Computed values

Q: What does r2SCAN+rVV10//rev-vdW-DF2 give for the reaction Si2Cl6* → 2 SiCl3* on Co/Si-terminated CoSi(100) precovered with 3.4 PF3 per nm² (1.17 nm² cell) (remark: the same calculation in rev-vdW-DF2 missed its lab check on clean surfaces' barriers; the barrier may be far too high, as the path may not begin at the reactant's lowest pose; the slab's lower magnetic state isn't used; further bonds break past the saddle)?
A: The reaction barrier measured from the adsorbed reactant is 2.03 eV, the TS energy vs. gas-phase reactant is 0.80 eV and the change in transition-state energy from the clean surface, with both energies relative to the gas is 2.31 eV.

Q: What does optB88-vdW//rev-vdW-DF2 give for the reaction Ir(EtCp)(cod)* → Ir(cyclo[CCH2CH2CHCHCH2CH2CH])(EtCp)* + H* on Ir(211) precovered with 5.5 H per nm² (1.82 nm² cell, cod: 1,5-cyclooctadiene) (remark: the same calculation in rev-vdW-DF2 missed its lab check on clean surfaces' barriers; an adsorbate's ring lies on the surface, and has nearly left its metal; the barrier may be far too high, as the path may not begin at the reactant's lowest pose)?
A: The reaction barrier measured from the adsorbed reactant is 0.74 eV.

Q: What does rev-vdW-DF2 give for SiH<sub>4</sub>(a) → SiH<sub>3</sub>(a) + H(a) on Ti<sub>5</sub>Si<sub>3</sub>(0001)-Si/Ti (remark: this method missed its lab check; the program warned about an electronic state; it probably has a faster way to split)?
A: The reaction barrier measured from the adsorbed reactant is 0.42 eV and the TS energy vs. gas-phase reactant is -1.98 eV.

Q: What does r2SCAN+rVV10//rev-vdW-DF2 give for the reaction Si3H8* → SiH3SiH2* + SiH3* on Si-terminated NiSi2(111) precovered with 15.6 Si per nm² (1.15 nm² cell) (remark: the same calculation in rev-vdW-DF2 missed its lab check on clean surfaces' barriers)?
A: The reaction barrier measured from the adsorbed reactant is 1.09 eV, the TS energy vs. gas-phase reactant is 0.64 eV and the change in transition-state energy from the clean surface, with both energies relative to the gas is 0.28 eV.

Q: What does RPBE//rev-vdW-DF2 give for the loss of one H atom from adsorbed CH<sub>3</sub>CH(CH<sub>3</sub>)OH to the Ru(0001) surface, leaving CH<sub>3</sub>CH(CH<sub>2</sub>)OH* and H*, at an oxygen precoverage of 9.8 atoms per nm² (cell cross-section 1.02 nm^2) (remark: the barrier may be too high, as the path starts above the reactants' lowest state)?
A: The reaction barrier measured from the adsorbed reactant is 1.34 eV and the change in transition-state energy from the clean surface, with both energies relative to the gas is 0.26 eV.

Task: estimate the r2SCAN+rVV10//rev-vdW-DF2 result for the reaction Rh(C2H4)2(acac)* → Rh(C2H4)2* + acac* on Rh(111) precovered with 5.7 NH per nm² (1.57 nm² cell, acac: acetylacetonate) (remark: the same calculation in rev-vdW-DF2 missed its lab check on clean surfaces' barriers; the barrier may be far too high, as the path may not begin at the reactant's lowest pose; the slab's lower magnetic state isn't used).
Answer: reaction barrier measured from the adsorbed reactant 0.61 eV

Task: estimate the optB88-vdW//rev-vdW-DF2 result for the step cyclo[CH(SiI)CHCHCHCH]* → cyclo[CH(Si)CHCHCHCH]* + I* on silicon-terminated HfSi(210) (axes b < c < a) (remark: the same calculation in rev-vdW-DF2 missed its lab check; the top lies below the separated reactants or products).
Answer: reaction barrier measured from the adsorbed reactant 0.24 eV

Task: estimate the RPBE//rev-vdW-DF2 result for the reaction Ru(chd)(CO)3* → Ru(chd)(CO)2* + CO* on Al-terminated RuAl(100) precovered with 1.2 chd per nm² (1.61 nm² cell, chd: 1,3-cyclohexadiene) (remark: the saddle has no imaginary mode on a rigid slab; DFT didn't follow the whole path; the reactant is unbound in this method, so this means little).
Answer: reaction barrier measured from the adsorbed reactant 1.24 eV

Q: What does r2SCAN+rVV10//rev-vdW-DF2 give for the reaction SiHCl3* → SiCl3* + H* on Ni/Si-terminated NiSi(111) precovered with 0.6 iPr-dad per nm² (1.54 nm² cell, iPr-dad: 1,4-diisopropyl-1,4-diazabutadiene) (remark: the same calculation in rev-vdW-DF2 missed its lab check on clean surfaces' barriers)?
A: The reaction barrier measured from the adsorbed reactant is 0.26 eV and the TS energy vs. gas-phase reactant is -0.26 eV.

Task: estimate the rev-vdW-DF2 result for Si<sub>2</sub>Cl<sub>6</sub>* → SiCl<sub>2</sub>SiCl<sub>3</sub>* + Cl* on Si-terminated NbSi<sub>2</sub>(10-12) with 7.8 Cl nm⁻² preadsorbed (cell cross-section 1.53 nm^2) (remark: this method missed its lab check on clean surfaces' barriers; the surface itself rearranges; the layer rearranges into a lower form than its reference; counts from the reactant's rearranged layer; only an estimate, as no saddle converged).
Answer: reaction barrier measured from the adsorbed reactant 2.22 eV

Q: What does RPBE//rev-vdW-DF2 give for the reaction Ti(CH3CH(CH3)O)4* → Ti(CH3CH(CH3)O)3(CH3C(CH3)O)* + H* on Si-terminated C54-TiSi2(111) (remark: DFT didn't follow the whole path; the reactant is unbound in this method, so this means little)?
A: The reaction barrier measured from the adsorbed reactant is 1.64 eV.

Task: estimate the RPBE//rev-vdW-DF2 result for the dissociation of adsorbed N<sub>2</sub>H<sub>4</sub> into 2 adsorbed NH<sub>2</sub> on Mo(110) with 2.7 preadsorbed N(CH<sub>3</sub>)<sub>2</sub> per nm² (cell cross-section 1.12 nm^2).
Answer: reaction barrier measured from the adsorbed reactant 0.18 eV, reverse activation energy relative to the separately adsorbed products 3.12 eV and change in transition-state energy from the clean surface, with both energies relative to the gas 0.36 eV

Task: estimate the r2SCAN+rVV10//rev-vdW-DF2 result for the reaction HI* → H* + I* on Si-terminated ZrSi2(021) (axes c < a < b) (remark: the same calculation in rev-vdW-DF2 missed its lab check; the saddle is mainly another motion than the bond's breaking).
Answer: reaction barrier measured from the adsorbed reactant 0.16 eV and TS energy vs. gas-phase reactant -0.32 eV

Q: What does rev-vdW-DF2 give for CH<sub>3</sub>F* dissociating to CH<sub>3</sub>* + F* on Al/Cu-terminated θ-CuAl<sub>2</sub>(101) (remark: this method missed its lab check)?
A: The reaction barrier measured from the adsorbed reactant is 0.41 eV and the TS energy vs. gas-phase reactant is 0.19 eV.

Q: What does rev-vdW-DF2 give for Al(C<sub>2</sub>H<sub>5</sub>)<sub>3</sub>* → Al(C<sub>2</sub>H<sub>5</sub>)<sub>2</sub>* + C<sub>2</sub>H<sub>5</sub>* on the (110) face of NiAl, Al/Ni-terminated, with 0.6 iPr-amd nm⁻² preadsorbed (1.64 nm² cell, iPr-amd: N,N'-diisopropylacetamidinate) (remark: this method missed its lab check on clean surfaces' barriers)?
A: The reaction barrier measured from the adsorbed reactant is 0.30 eV and the TS energy vs. gas-phase reactant is -1.02 eV.

Q: What does r2SCAN+rVV10//rev-vdW-DF2 give for the reaction Ni(CH2CHCH2)2* → Ni(CH2CHCH2)* + CH2CHCH2* on Ni-terminated δ-Ni2Si(100) (axes b < a < c) precovered with 2.9 CH2CHCH2 per nm² (1.05 nm² cell) (remark: the same calculation in rev-vdW-DF2 missed its lab check on clean surfaces' barriers; the saddle has no imaginary mode on a rigid slab)?
A: The reaction barrier measured from the adsorbed reactant is 0.72 eV, the TS energy vs. gas-phase reactant is -0.29 eV and the change in transition-state energy from the clean surface, with both energies relative to the gas is 2.75 eV.

Task: estimate the rev-vdW-DF2 result for the reaction AlCpCl2* → AlCl2* + (Cp)* on Al-terminated D023-ZrAl3(110) (remark: this method missed its lab check).
Answer: reaction barrier measured from the adsorbed reactant 0.35 eV and TS energy vs. gas-phase reactant -2.00 eV

Q: What does rev-vdW-DF2 give for Ni(cyclo[CCHCHCHCH])(NO)* → Ni(NO)* + cyclo[CCHCHCHCH]* on Al-terminated Ni<sub>2</sub>Al<sub>3</sub>(10-11) (remark: this method missed its lab check; the surface itself rearranges; a lower path, on which other bonds change too, may exist; DFT didn't follow the whole path)?
A: The reaction barrier measured from the adsorbed reactant is 1.47 eV.

Task: estimate the rev-vdW-DF2 result for the elementary step SiIOC(CH<sub>3</sub>)(CHC(CH<sub>3</sub>)(O))* → SiOC(CH<sub>3</sub>)(CHC(CH<sub>3</sub>)(O))* + I* over the Co/Si-terminated CoSi<sub>2</sub>(110) slab (remark: this method missed its lab check; DFT didn't follow the whole path).
Answer: reaction barrier measured from the adsorbed reactant 0.36 eV

Task: estimate the optB88-vdW//rev-vdW-DF2 result for the reaction Ti(N(CH3)2)2Cl2* → Ti(N(CH3)2)Cl2* + N(CH3)2* on Al-terminated Al3Ti(110) precovered with 2.9 N(CH3)2 per nm² (cell cross-section 1.4 nm^2) (remark: the same calculation in rev-vdW-DF2 missed its lab check on clean surfaces' barriers; the layer rearranges into a higher form than its reference, and a lower one may exist).
Answer: reaction barrier measured from the adsorbed reactant 1.04 eV, TS energy vs. gas-phase reactant 0.21 eV and change in transition-state energy from the clean surface, with both energies relative to the gas 1.78 eV

Task: estimate the optB88-vdW//rev-vdW-DF2 result for the reaction iPr-dad* → CH3CH(CH3)NCHCHNC(CH3)CH3* + H* on Ni(111) (iPr-dad: 1,4-diisopropyl-1,4-diazabutadiene) (remark: the same calculation in rev-vdW-DF2 missed its lab check).
Answer: reaction barrier measured from the adsorbed reactant 0.82 eV and TS energy vs. gas-phase reactant -1.83 eV

Q: What does optB88-vdW//rev-vdW-DF2 give for the CCCC(CF<sub>2</sub>)O* → CCCC(CF)O* + F* step on the (001) face of Al/Cu-terminated η2-CuAl, indexed with b < c < a (remark: the same calculation in rev-vdW-DF2 missed its lab check; the saddle has no imaginary mode on a rigid slab; the saddle is mainly another motion than the bond's breaking)?
A: The reaction barrier measured from the adsorbed reactant is 0.23 eV.

Q: What does optB88-vdW//rev-vdW-DF2 give for the HI* → H* + I* step on Si-terminated Mo<sub>3</sub>Si(110) carrying a preadsorbed iodine density of 6.7 per nm² (cell cross-section 1.35 nm^2) (remark: the same calculation in rev-vdW-DF2 missed its lab check on clean surfaces' barriers)?
A: The reaction barrier measured from the adsorbed reactant is 0.45 eV and the reverse activation energy relative to the separately adsorbed products is 0.57 eV.

Task: estimate the rev-vdW-DF2 result for the reaction Si3H8* → SiH3SiH2SiH2* + H* on Si-terminated MnP-type RhSi(011) (axes b < a < c) precovered with 4.4 PF3 per nm² (cell cross-section 1.58 nm^2) (remark: this method missed its lab check on clean surfaces' barriers; it may split as it lands; the saddle has no imaginary mode on a rigid slab).
Answer: reaction barrier measured from the adsorbed reactant 0.04 eV